| formula | space group | system | observed | theory | remark | result |
|---|---|---|---|---|---|---|
| ordered W0.625Mo0.375 | P-4m2, No. 115 | - | - | DFT (r2SCAN) | - | computed band gap 0.0 eV |
| In2BP2Sb | P3m1, No. 156 | - | - | DFT (r2SCAN) | - | formation energy 0.3 eV per atom |
| ZnAlBS4 | I-4 | - | - | AFQMC | - | cohesive energy 4.231 eV/atom |
| CaRuPdIn intermetallic | F-43m, No. 216 | - | - | HISS+SOC | - | lowest optical phonon at the zone centre (negative if imaginary) 135.2 cm⁻¹ |
| Cs2Cd2SSe2 | C2/m, No. 12 | - | - | hybrid DFT (HSE06) | without LO-TO splitting | highest zone-center phonon frequency 328 cm⁻¹ |
| Ga4N3As | Pmm2, No. 25 | - | - | HSEsol | - | computed band gap 0.0 eV |
| NbMo2Se2Te4 | P3m1, No. 156 | under 4.5 GPa | - | r2SCAN+rVV10 | - | volume 23 Å³ per atom |
| Mg6SeTe5 | R3, No. 146 | - | - | DFT-LDA | - | volume 32 Å³ per atom |
| SnSe2O6 | P2_1/c, No. 14 | (100) plane strained biaxially by -1.2% | - | hybrid DFT (HSE06) | without LO-TO splitting | highest zone-center phonon frequency 926 cm⁻¹ |
| ordered Ca3In0.5Ga0.5O | Fm-3m, No. 225 | under 1 GPa | - | DFT (PBEsol) | - | lowest optical phonon at the zone centre (negative if imaginary) 38.88 cm⁻¹ |
| OsHBr6 | C2/m | at 2 GPa | - | HSE06+D3(BJ) | - | computed band gap 1.1 eV |
| ScPt2Ag | I4/mmm | on the lattice of ScPt2Zn | - | rev-vdW-DF2 | - | computed band gap 0.0 eV |
| RbPBr6 | C2/m, No. 12 | - | - | DFT (PBEsol) | - | volume 34 Å³ per atom |
| La4CuIn3 intermetallic | Pmm2, No. 25 | - | - | r2SCAN+rVV10 | - | volume 31 Å³ per atom |
| NiAsS | Pmn21 | - | - | DFT (PBEsol) | - | longitudinal speed of sound in a polycrystal 5.850 km/s; transverse speed of sound in a polycrystal 3.076 km/s; elastic Debye temperature 413.2 K |
| In2SbPS6 | Pmn2_1, No. 31 | - | - | PBEsol+D3 | - | mean electron effective mass 0.42 electron masses |
| ε-Cu3Sn | Pmmn, No. 59 | (010) plane strained biaxially by -3.6% | - | hybrid DFT (HSE06) | - | density of states within about 0.2 eV of the Fermi level 0.198 states/eV per atom; mean in-plane stress, positive in tension -3.980 GPa |
| Ba2HFI2 | P-4m2, No. 115 | uniaxially strained by +1.6% along [110] | - | DFT (PBEsol) | - | static dielectric constant 10 |
| Na2SiTeO6 | R3, No. 146 | - | - | DFT (PBEsol) | - | elastic constant C33 115.0 GPa; elastic constant C44 27.86 GPa; Poisson's ratio (Hill average) 0.272; longitudinal speed of sound in a polycrystal 6.110 km/s; transverse speed of sound in a polycrystal 3.421 km/s; elastic Debye temperature 501.7 K |
| Pb3SnS2Se2 | R-3m, No. 166 | - | - | TASK | - | computed band gap 1.0 eV |
| Li2PbGeCl6 | R3, No. 146 | - | - | hybrid DFT (HSE06) | - | lowest optical phonon at the zone centre (negative if imaginary) 47.44 cm⁻¹ |
| NbMo3S2Se6 | P3m1, No. 156 | - | - | rVV10 | - | lowest optical phonon at the zone centre (negative if imaginary) 15.31 cm⁻¹ |
| double perovskite MgLa2GeO6 | - | under 5 GPa | - | PBE0 | - | computed smallest direct gap 6.933 eV |
| CaTa2O6 | Imm2 | - | - | DFT (PBEsol) | - | lowest optical phonon at the zone centre (negative if imaginary) -80.07 cm⁻¹; mean electronic relative permittivity 5.383; long-wavelength refractive index (mean over directions) 2.320 |
| Ba2LaSbO6 | R-3 | - | - | DFT (PBEsol) | - | density 6.594 g/cm³; mean distance to the nearest neighbour 2.185 Å; lattice constant a 6.115 Å; lattice constant c 14.73 Å; mean distance from the La site to its 6 nearest neighbours 2.346 Å |
| rhombohedral Bi | R-3m | +1.6% biaxial strain in the (11-20) plane | unstrained Bi (R-3m): smallest direct gap 0.01 eV (semimetal, gap at L point, approximate) | HSE12 | - | computed band gap 0.0 eV |
| KNaTiWN4 | I-4, No. 82 | - | - | RS-DDH+SOC | - | computed band gap 3.5 eV |
| ordered ScAgAl0.75In0.25 | Imm2, No. 44 | - | - | DFT (r2SCAN) | - | density of states within about 0.4 eV of the Fermi level 0.629 states/eV per atom; highest zone-centre vibration of the computed cell 311.7 cm⁻¹; energy of mixing from ScAgIn and ScAgAl in the P-6m2 structure 3.300 meV/atom |
| Ti2NbC2 | C2/c | - | - | DFT (r2SCAN) | - | formation energy -0.8 eV per atom |
| Y2NiMg intermetallic | P4/mmm, No. 123 | same cell size and shape as Y2NiZn | - | DFT (PBEsol) | - | mean distance to the nearest neighbour 2.911 Å; mean distance from the Mg site to its 14 nearest neighbours 3.238 Å |
| Pt2Mo-type MoNi2 | Immm, No. 71 | (001) plane strained biaxially by -4.5% | - | DFT-LDA | - | computed band gap 0.0 eV |
| ferroelectric LiTaO3 | R3c | - | - | DFT (r2SCAN) | without LO-TO splitting | highest zone-center phonon frequency 917 cm⁻¹ |